Calculated properties

- InGaZnO$_4$ in the amorphous state, O atom (bonded to 2 Ga and 2 Zn; 3.97 Å from the defect) at interstitial H (charge -1; as a hydroxyl; nearest metals Zn at 2.5 Å, Ga at 2.6 Å, Ga at 2.6 Å, Zn at 2.7 Å and In at 3.0 Å): HSE06 on r2SCAN geometries (remark: such values missed their lab check; a learned potential made the glass; it may ionize in a larger cell; metals trap two of the electrons, and in HSE06 such forms are almost never as stable as charge +1; includes a lasting rearrangement of the glass) electric quadrupole coupling constant C_Q of the O-17 nucleus -2.66 MHz